Simulation summary

According to optB88-vdW, the (11-20) surface of TaNbCN [R3m] (4.7 Å film) has a work function of 4.50 eV.

According to r²SCAN, a (001)-oriented surface of bcc niobium (21.5 Å film) has a work function of 3.53 eV. In the lab, it shows a work function of 4.02 eV (bcc, single crystal, (001) face).

According to GGA-PBE, a free-standing 2D crystal of NbMoS4 [Cm] (1 layer) has a work function of 6.02 eV.

At the GGA-PBEsol level, a (010)-oriented surface of W6C5 [C2/m] (9.1 Å film) shows a work function of 4.79 eV.